First-principles data

When the reaction GaCl3(CO)* + CO(g) → GaCl3(CO)2* at a top Ga atom (originally bonded to 3 O) on bare β-Ga2O3(010) (1.37 nm² cell) is calculated with HSE06-D3(BJ)//r²SCAN+rVV10 (remark: not checked against measurements; a state may be metastable; the surface is metastable, as it has a lower form), the energy change on ligand uptake is 0.14 eV. When the reaction Hf(Me2amd)* + F* + H(Me2amd)(g) → Hf(Me2amd)2* + HF(g) (Me2amd = N,N'-dimethylacetamidinate) at a top Hf atom (originally bonded to 6 F) on (-111) HfF4 surface (1.78 nm² supercell) is calculated with RPBE//r²SCAN+rVV10 (remark: not checked against measurements), the energy change on ligand uptake is 1.21 eV. We ran ωB97M-V//r²SCAN+rVV10 on the reaction Mg* + F* + H(Me2amd)(g) → Mg(Me2amd)* + HF(g) (Me2amd = N,N'-dimethylacetamidinate) at a top Mg atom (originally bonded to 5 F) on MgF2(110) (1.58 nm² cell) (remark: not checked against measurements) and found that its energy change on ligand uptake is 0.34 eV. We ran r²SCAN+rVV10 on the reaction Ca* + CO(g) → Ca(CO)* at a top Ca atom (originally bonded to 7 F) on (111) CaF2 surface (1.52 nm² supercell) (remark: not checked against measurements) and found that its energy change on ligand uptake is -0.25 eV. When the reaction ZrI3* + F* + HI(g) → ZrI4* + HF(g) at a top Zr atom (originally bonded to 6 F; already out on the surface, 6.4 Å from its lattice site) on F-terminated m-ZrO2(-111) (18.0 F nm⁻²) (restructured surface, 1.33 nm² supercell) is calculated with HSE06-D3(BJ)//r²SCAN+rVV10 (remark: not checked against measurements; a state may be metastable; includes a rearrangement of the surface; the surface has many rebuilt forms, and lower ones may exist; the surface is metastable, as it has a lower form), the energy change on ligand uptake is 0.18 eV. When the reaction SnI* + F* + HI(g) → SnI2* + HF(g) at a top Sn atom (originally bonded to 6 F) on (001) SnF4 surface (1.65 nm² supercell) is calculated with r²SCAN+rVV10 (remark: not checked against measurements; a state may be metastable), the energy change on ligand uptake is 0.74 eV. When the reaction Sn* + F* + Hacnac(g) → Sn(acnac)* + HF(g) (acnac = 4-iminopent-2-en-2-olate) at a top Sn atom (originally bonded to 5 O and 1 F) on fluorine-terminated rutile SnO2(110) at 9.3 F nm⁻² (1.29 nm² supercell) is calculated with HSE06-D3(BJ)//r²SCAN+rVV10 (remark: not checked against measurements; a state may be metastable; sensitive to the slab's thickness), the energy change on ligand uptake is 0.00 eV. When the reaction AlCl3* + DME(g) → AlCl3(DME)* (DME = 1,2-dimethoxyethane) at a top Al atom (originally bonded to 3 O) on clean (0001)-oriented α-Al2O3 slab (1.37 nm² supercell) is calculated with ωB97M-V//r²SCAN+rVV10 (remark: not checked against measurements; a state may be metastable), the energy change on ligand uptake is 0.49 eV. When the reaction Zr(acac)3* + F* + Hacac(g) → Zr(acac)4* + HF(g) at a top Zr atom (originally bonded to 6 F) on amorphous-phase ZrF4 (1.39 nm² supercell) is calculated with ωB97M-V//r²SCAN+rVV10 (remark: not checked against measurements; a state may be metastable; crowded by its periodic images; one site of one small amorphous model), the energy change on ligand uptake is 0.90 eV. We ran HSE06-D3(BJ)//r²SCAN+rVV10 on the reaction Al* + F* + Htfac(g) → Al(tfac)* + HF(g) (tfac = trifluoroacetylacetonate) at the added Al atom (originally bonded to 5 F) on α-AlF3 (01-12) surface with one additional AlF3 unit on it (1.92 nm² supercell) (remark: not checked against measurements; a state may be metastable) and found that its energy change on ligand uptake is -0.42 eV. We ran rev-vdW-DF2//r²SCAN+rVV10 on the reaction Sc(SCH3)* + F* + CH3SH(g) → Sc(SCH3)2* + HF(g) at a top Sc atom (originally bonded to 5 F) on ScF3(100) at its fivefold site (1.62 nm² cell) (remark: not checked against measurements; a state may be metastable; includes a rearrangement of the surface) and found that its energy change on ligand uptake is 0.92 eV. When the reaction YCl3* + DME(g) → YCl3(DME)* (DME = 1,2-dimethoxyethane) at a top Y atom (originally bonded to 5 O) on clean Y2O3(111) slab with the bixbyite structure (1.94 nm² supercell) is calculated with rev-vdW-DF2//r²SCAN+rVV10 (remark: not checked against measurements; a state may be metastable), the energy change on ligand uptake is -0.68 eV.